{"formula": "gadolinium-doped Ga₀.₇₅Sc₀.₂₅N, hexagonal BN-like polymorph with planarity enforced, 16.7% cation-site doping", "case": "fully relaxed Ga₂₈Sc₁₂Gd₈N₄₈ supercell, one special quasi-random structure", "xc": "r2SCAN+rVV10", "effective CN of N": 3.9, "average bond length of N [angstrom]": 2.062}
{"formula": "B3-type Ga₀.₇₅Sc₀.₂₅N with La at 2.08% cation-site occupancy", "case": "fully relaxed Ga₃₅Sc₁₂LaN₄₈ supercell, one special quasi-random structure", "xc": "r2SCAN+rVV10", "effective CN of N": 3.9, "average bond length of N [angstrom]": 1.986}
{"formula": "wz-GaN:Mg,Sn with 25% Mg and 25% Sn as percentages of all cation sites", "case": "fully relaxed Ga₂₄Mg₁₂Sn₁₂N₄₈ supercell, one special quasi-random structure", "xc": "r2SCAN+rVV10", "effective CN of N": 3.9, "average bond length of N [angstrom]": 2.005}
{"formula": "rs-Al₀.₆₇Sc₀.₃₃N doped with 4.17 cation% Mg and 4.17 anion% O", "case": "fully relaxed Al₃₀Sc₁₆Mg₂N₄₆O₂ supercell, one special quasi-random structure", "xc": "r2SCAN+rVV10", "effective CN of N": 5.8, "average bond length of N [angstrom]": 2.096, "effective CN of O": 5.3, "average bond length of O [angstrom]": 2.116}
{"formula": "rs-AlN with 16.7 cation% Ca and 16.7 cation% Hf", "case": "fully relaxed Al₃₂Ca₈Hf₈N₄₈ supercell, one special quasi-random structure", "xc": "r2SCAN+rVV10", "effective CN of N": 4.9, "average bond length of N [angstrom]": 2.081}
{"formula": "zinc blende Al₀.₆₇Sc₀.₃₃N doped with Si on 12.5% of cation sites, charge-compensated by cation vacancies on 4.17% of cation sites", "case": "fully relaxed Al₂₄Sc₁₆Si₆N₄₈ supercell, one special quasi-random structure", "xc": "r2SCAN+rVV10", "effective CN of N": 3.5, "average bond length of N [angstrom]": 1.910}
{"formula": "B-doped rocksalt Al₀.₇₅Sc₀.₂₅N with 2.08% of the cation sites substituted", "case": "fully relaxed Al₃₅Sc₁₂BN₄₈ supercell, one special quasi-random structure", "xc": "r2SCAN+rVV10", "effective CN of N": 5.4, "average bond length of N [angstrom]": 2.035}
{"formula": "wurtzite GaN with Sr on 12.5% of the cation sites and Ge on 12.5% of the cation sites", "case": "stress-free, one quasi-random Ga36Sr6Ge6N48 cell", "xc": "r2SCAN+rVV10", "effective CN of N": 3.5, "average bond length of N [angstrom]": 1.946}
{"formula": "wz-GaN:Zn,Si with 4.17% Zn and 4.17% Si as percentages of all cation sites", "case": "fully relaxed Ga₄₄Zn₂Si₂N₄₈ supercell, one special quasi-random structure", "xc": "r2SCAN+rVV10", "effective CN of N": 3.9, "average bond length of N [angstrom]": 1.933}
{"formula": "wz-AlN:Mg,Si with 8.33% Mg and 8.33% Si as percentages of all cation sites", "case": "fully relaxed Al₄₀Mg₄Si₄N₄₈ supercell, one special quasi-random structure", "xc": "r2SCAN+rVV10", "effective CN of N": 3.8, "average bond length of N [angstrom]": 1.880}
{"formula": "rs-GaN with 12.5 cation% Zn and 4.17 cation% Mo", "case": "fully relaxed Ga₄₀Zn₆Mo₂N₄₈ supercell, one special quasi-random structure", "xc": "r2SCAN+rVV10", "effective CN of N": 5.7, "average bond length of N [angstrom]": 2.105}
{"formula": "(Ca, Si) co-doped layered hexagonal AlN with 12.5% Ca and 12.5% Si on the cation sites, layers held flat", "case": "fully relaxed Al₃₆Ca₆Si₆N₄₈ supercell, one special quasi-random structure", "xc": "r2SCAN+rVV10", "effective CN of N": 4.1, "average bond length of N [angstrom]": 1.938}
{"formula": "wz-AlN:Be,Ge with 25% Be and 25% Ge as percentages of all cation sites", "case": "fully relaxed Al₂₄Be₁₂Ge₁₂N₄₈ supercell, one special quasi-random structure", "xc": "r2SCAN+rVV10", "effective CN of N": 3.9, "average bond length of N [angstrom]": 1.854}
{"formula": "wurtzite AlN with Zn on 4.17% of the cation sites and V on 2.08% of the cation sites", "case": "stress-free, one quasi-random Al45Zn2VN48 cell", "xc": "r2SCAN+rVV10", "effective CN of N": 3.9, "average bond length of N [angstrom]": 1.890}
{"formula": "gallium-doped Al₀.₈₃Sc₀.₁₇N, hexagonal BN-like polymorph with planarity enforced, 50% cation-site doping", "case": "fully relaxed Ga₂₄Al₁₆Sc₈N₄₈ supercell, one special quasi-random structure", "xc": "r2SCAN+rVV10", "effective CN of N": 4.2, "average bond length of N [angstrom]": 1.991}
{"formula": "yttrium-doped Al₀.₆₇Sc₀.₃₃N, hexagonal BN-like polymorph with planarity enforced, 8.33% cation-site doping", "case": "on a wurtzite-phase (0001) template at 0% epitaxial strain, single quasirandom Al₂₈Sc₁₆Y₄N₄₈ supercell", "xc": "r2SCAN+rVV10", "effective CN of N": 3.6, "average bond length of N [angstrom]": 1.939}